Within r²SCAN, antipolar o-Hf<sub>0.5</sub>Zr<sub>0.5</sub>O<sub>2</sub> (Pbca) with 6.25% of cation sites occupied by Si and 6.25% by Ce (fully relaxed, single Hf<sub>14</sub>Zr<sub>14</sub>Si<sub>2</sub>Ce<sub>2</sub>O<sub>64</sub> SQS) (remark: not checked against measurements) is found to have a shortest edge of the pseudocubic cell of 5.047 Å, a middle edge of the pseudocubic cell of 5.108 Å and a longest edge of the pseudocubic cell of 5.251 Å.

Ga on Si's site next to S on O's site in α-quartz SiO2 (space group P3221) (in its lowest form at each charge) was studied in r²SCAN (remark: not checked against measurements), where its relaxation volume (charge 0) equals 22.0 Å³.

Within HSE, C interstitial defect in the vicinity of the nitrided SiO<sub>2</sub>/4H-SiC{0001} polar-face interface (2.2 Å into the amorphous SiO2 from interface 2, the C face, (000-1), of 4H-SiC against nitrided SiO2, bonded to 1 O + 1 Si at charge +2, bonded to 1 O + 2 Si at charge -2) (remark: one site in one model; its rebonding leaves an atom further out short of a bond; the defect moves or rebonds away from this site; this method missed its lab check) is found to have an isotropic C-13 hyperfine coupling of the atom with the most spin (charge state -1) of 65.9 MHz.

Within r2SCAN on HSE06 geometries, a niobium-for-hafnium substitution next to interstitial fluorine in monoclinic HfO<sub>2</sub> (charge -2, spin 1, about C1 symmetry, nucleus: F with 3 Hf at 2.19 to 2.40 Å and 5 O at 2.28 to 2.51 Å, part of the defect, 3.26 Å from the atom with the most spin) (remark: in a test radical the isotropic part was over 25% off the all-electron value) is found to have an isotropic ¹⁹F hyperfine coupling a of 2.37 MHz and an axial ¹⁹F hyperfine coupling b (A∥ = a + 2b) of 3.09 MHz.

A substitutional aluminum atom next to a substitutional nitrogen atom in Ge (total magnetization (μB): 1 for q = -1, 0 for q = -2) was studied in DD-r2SCAN (remark: one charge is never the lowest (negative U); such values missed their lab check), where its relaxation energy (charge -1, from the geometry of charge -2) equals 0.32 eV, its Huang Rhys factor (charge -1, from the geometry of charge -2) equals 20, its effective phonon energy (charge -1, along the -1/-2 configuration coordinate) equals 16 meV, its relaxation energy (charge -2, from the geometry of charge -1) equals 0.26 eV, its Huang Rhys factor (charge -2, from the geometry of charge -1) equals 17 and its effective phonon energy (charge -2, along the -1/-2 configuration coordinate) equals 15 meV.

Within r²SCAN, antimony diffusing interstitially in TaN (space group P-6m2, no. 187) (remark: not checked against measurements) is found to have a migration barrier (within the (001) plane) of 5.08 eV, a upper bound on the migration barrier (in all three dimensions) of 6.12 eV, a solution energy at the highest saddle (against bulk Sb) of 19.88 eV, an energy of the true interstitial above the lowest form, where it takes a host atom's site of 3.16 eV and a migration barrier as a true interstitial, never resting on a host atom's site of 2.35 eV.

Within LAK on r2SCAN geometries, a Zn atom (bonded to 3 O; 3.43 Å from the defect) at an O vacancy (charge 0; the missing O was bonded to 1 In and 3 Zn; nearest metals Zn at 1.8 Å, Zn at 1.9 Å, In at 2.2 Å, Zn at 2.8 Å and Zn at 3.4 Å) in amorphous ternary oxide containing indium and zinc in a mole ratio of 1 to 3 (remark: such values missed their lab check; a learned potential made the glass) is found to have a quadrupole coupling C_Q of ⁶⁷Zn of 55.0 MHz.

An oxygen-site vacancy next to interstitial hydrogen in alpha-quartz GeO<sub>2</sub> (charge -1, C2 symmetry, local vibrational mode: the highest of 4, mainly a stretch of O-H) was studied in r²SCAN (remark: the structure may be metastable in r2SCAN), where its share of the mode's kinetic energy (on the defect's H) equals 0.94, its share of the mode's kinetic energy (on an O 0.97 Å from the defect's H) equals 0.06 and its angle of the motion from the c axis (for the defect's H) equals 90 degrees.